Computed values

formula	symmetry	case	functional	remark	result
La3RhAl3Ge2	P31m	neutral N interstitial, 27-atom cell	AM05	-	electronic DOS in a window of about ±0.4 eV centered on the Fermi energy 0.473 states/eV per atom
monoclinic Sr6N2OF3	C2/m	(010) slab, 5.6 Å film	AM05	-	E_surf 1.1 J m⁻²
triclinic HfNb4WC4	P-1	neutral vacant C site (next to 1 Hf, 3 Nb and 2 W), 30-atom cell	DFT-r2SCAN	-	average outward displacement of the defect's nearest neighbors 0.032 angstrom; maximum atomic displacement in the host lattice 0.094 angstrom
monoclinic AuAg3	C2/m	(010) slab, 8.6 Å film	DFT-HSE06	-	electron work function 4.2 eV
tetragonal ordered Zr3In0.75Ga0.25	P4/mmm	-	r2SCAN+SOC	-	electronic DOS in a window of about ±0.4 eV centered on the Fermi energy 0.869 states/eV per atom
monoclinic NbSe2Br2	C2/m	ultrathin sheet, 1 layer	HSE06+D3	-	calculated energy band gap 2.2 eV
rhombohedral Rh2Co5	R-3m	Co-site Ir (site 1 of 3), 5% Ir	MVS	-	electronic DOS in a window of about ±0.4 eV centered on the Fermi energy 0.988 states/eV per atom; near-EF spin polarization -62.41 %; net spin magnetisation per cell 41.69 μB; largest atomic spin magnetic moment 2.021 μB
hcp Co	P6_3/mmc	Sc substitutional, 1 in 36	DFT-PBEsol	-	ΔE_sub 0.1 eV
MnSnSe4	P-1	-	DFT (LDA)	-	net magnetic moment μ 0.5 μ_B/atom
Al2BiSbO8	Cmmm	(010) surface, 9.8 Å film	DFT-PBEsol	-	EA 6.9 eV
tetragonal Sr2FeReO6	-	Sr-site Ba, 1 in 6	DFT-PBEsol	doubtful	electronic DOS in a window of about ±0.4 eV centered on the Fermi energy 0.329 states/eV per atom; near-EF spin polarization -62.02 %; net spin magnetisation per cell 9 μB; largest atomic spin magnetic moment 3.535 μB
cubic Au4Al	P2_13	(001) slab, 3.5 Å film	DFT-r2SCAN	doubtful	electron work function 4.9 eV
rhombohedral Sn3Ge3Si8	R3m	neutral vacant Ge site (site 1 of 3), 42-atom cell, from the pure elements	DFT-r2SCAN	-	formation enthalpy 3.8 eV
monoclinic Hf3Ni2Si4	C2/m	-	DFT-r2SCAN	-	average nearest-neighbor distance around Si (CN = 3) 2.312 angstrom
cubic Mn4Fe3RuNi4Ga4	P-43m	-	DFT-PBEsol	-	average volume per atom 12 Å³/atom
tetragonal Hf3Co2Cu	P4/mmm	Cu-site Fe, 1 in 4	r2SCAN+rVV10	doubtful: it includes the strain energy of another functional's geometry	ΔE_sub -2.6 eV